Simulation summary

According to r2SCAN ΔSCF on r2SCAN+rVV10 geometries, a Si atom (in C6H15O3Si; bonded to 3 O, and to O of the surface) of reacted Si(OEt)4 (split into C6H15O3Si (on Hf and O) and C2H5O (on Hf)) on bare, unpassivated (001) surface of the monoclinic polymorph of HfO2 (adsorbed at a surface density of 0.95 × 10¹⁴ per cm²) (remark: its lab check passed, but had no case like this; the surface is metastable, as it has a lower form; other products may be lower) has a Si 2p3/2 core ionization energy (relative to the vacuum level of the surface with no adsorbate, calibrated using one experimental peak) of 108.86 eV.

At the HSE06 hybrid DFT level, a missing O atom near the interface of noncrystalline SiO2 with the β-Ga2O3(-201) surface (5.1 Å into the amorphous SiO2 from interface 1, total charge 0, reaction: Si-Si + H2O → Si-OH + H-Si) (remark: one path at one site in one model; an end point may not be fully relaxed; not checked against measurements) shows an IS energy referenced to the separated reactants, neutral site and gas-phase H2O of 0.45 eV, an apparent activation energy relative to the separated neutral site and gas-phase H2O of 1.67 eV and a final-state energy on the reaction path, measured from the unreacted neutral site and isolated H2O of -0.86 eV.

At the rev-vdW-DF2 level, the band of the antisymmetric deformation of SnH3 bonded to Ge (2 modes per cell) at the reacting site after the step SnH4(g) → SnH3* + H* (at neighbouring atoms of two dimers in one row (bare Ge and bare Ge)) on clean Si(001)-2×1 (2.4 nm² cell) (remark: the product may have lower forms) shows an intensity-weighted mean harmonic frequency of 680 1/cm.

At the r2SCAN meta-GGA level, an O atom (bonded to 3 Ga; 3.19 Å from the defect) at an O vacancy holding one H (charge -1; as H on metal; the missing O was bonded to 3 Ga; nearest metals Ga at 1.5 Å, Ga at 1.7 Å, Ga at 2.0 Å, Ga at 3.1 Å and Ga at 3.3 Å) in amorphous-phase Ga2O3 (remark: such values missed their lab check; a learned potential made the glass; metals trap two of the electrons) shows a ¹⁷O quadrupole coupling constant (C_Q) of 5.80 MHz and an asymmetry parameter η of the electric field gradient tensor of 0.32.

According to RPBE + defect scattering theory, the rearranged defect that began as N on Pt's site in Pt2Si (space group I4/mmm) (remark: not checked against measurements; a host atom left its site as it relaxed) has an average residual resistivity per at.% over crystal directions, dilute limit of 20.0 μΩ cm per at.%.

At the one-shot HSE06 on r2SCAN+rVV10 orbitals and geometries level, a free-standing (001) slab of monoclinic (P21/c) Hf0.5Zr0.5O2 with 6 cation layers (Hf and Zr in alternate planes, 2×1 cell, bare, doped with 2 Ga for Hf and 1 O vacancy per 53 Å² cell, dopants in the second cation layer at the face with the lower vacuum level before doping) (remark: not checked against measurements; includes a lasting rearrangement of the host; the k-mesh can miss a band edge) shows an ionization potential, face with the higher vacuum level before doping of 8.73 eV, an IP (face with the lower vacuum level prior to doping) of 8.82 eV, an EA at the face with the higher vacuum level prior to doping of 3.60 eV, an electron affinity on the side that had the lower vacuum level in the undoped film of 3.68 eV and a theoretical Eg (counting any surface states) of 5.14 eV.

According to HSE06 hybrid DFT, the gallium–vacancy complex (Ga_Hf–V_O) in HfZrO4 (HZO) (space group #7) (polar orthorhombic phase, Hf and Zr in alternate (001) planes, charge 0, spin 1/2, on the O site with 2 Hf and 1 Zr at a mean 2.11 Å, about C1 symmetry, nucleus: O with 2 Zr at 2.09 to 2.21 Å, 1 Hf at 2.19 Å and 1 Ga at 2.27 Å, 2.27 Å from the atom with the most spin) (remark: this charge is never the stable one) has an oxygen-17 hyperfine interaction tensor eigenvalue closest to zero of -10.1 MHz, an intermediate-magnitude principal value of the ¹⁷O hyperfine tensor of -10.2 MHz, a largest-magnitude principal value of the ¹⁷O hyperfine tensor of -16.7 MHz and a core spin-polarisation contribution to A_iso(¹⁷O) of 1.45 MHz.

According to TASK on r2SCAN geometries, Si (Fd-3m) with V on 3.12% of the Si sites (1.5×10²¹ cm⁻³) (periodic array of neutral dopants, at the undoped r2SCAN lattice, no spin-orbit coupling) (remark: not checked against measurements; its carriers are neither clearly free nor bound) has a doping-induced shift of the lowest sublevel of the split conduction band edge (majority spin) of -1.533 eV, a spectral weight of the lowest majority-spin level of the split conduction band minimum of 7 %, a doping-induced shift of the second-lowest majority-spin CBM sublevel of 0.103 eV, a majority-spin spectral weight of the second-lowest split conduction-band-edge level of 51 %, an energy shift with doping of the third-lowest level split from the conduction band edge (majority spin) of 0.518 eV and a spectral weight of the third-lowest level into which the conduction band edge splits, majority spin of 32 %.

At the HSE06 hybrid DFT level, a Ga dangling bond (backed by two As and one O) with Si in place of the Ga near the interface of Al2O3 on Ga-terminated GaAs(001) (interface 2: GaAs(001)/Al2O3, lower GaAs face, cation termination, 0.5 Å into GaAs) (remark: one site in one model; one charge is only metastable; this method missed its lab check) shows an Et − Ev (+2/+1), GaAs of -0.20 eV and an Et − Ev (0/-2), GaAs of 1.86 eV.

According to rev-vdW-DF2//r2SCAN+rVV10, W(NtBu)2(NMe2)2 adsorbed on bare AlN(10-10) (coverage 0.59 per nm², reacted: split into WC10H24N3 (on Al and N) and C2H6N (on Al), 1 W-N bond opened) (remark: not checked against measurements; other products may be lower) has a reactive chemisorption energy, gas-phase reference (negative = exothermic) of -4.63 eV.

At the transition-state theory with Eckart tunneling on ωB97M-V//ωB97X-D3(BJ) level, the gas-phase protolysis TaH3Cp2 + PH3 → TaH3(PH2)Cp + CpH (remark: this method missed its lab check on rates) shows a log10 of the ratio of reaction rate to collision rate at 100 °C in the high-pressure limit of -37.6, a log10 of the ratio of reaction rate to collision rate at 200 °C in the high-pressure limit of -30.5, a log10 of the ratio of reaction rate to collision rate at 300 °C in the high-pressure limit of -25.8 and a log10 of the ratio of reaction rate to collision rate at 400 °C in the high-pressure limit of -22.5.

At the RPBE//rev-vdW-DF2 level, Al(C2H5)2(acac) on the Al-terminated NiAl(100) slab (acac: acetylacetonate) (remark: the same calculation in rev-vdW-DF2 missed its lab check on binding energies) shows a harmonic Gibbs free energy of adsorption at 10 Pa and 200 °C of 0.46 eV, a harmonic Gibbs free energy of adsorption at 10 Pa and 300 °C of 0.80 eV and a harmonic Gibbs free energy of adsorption at 10 Pa and 400 °C of 1.13 eV.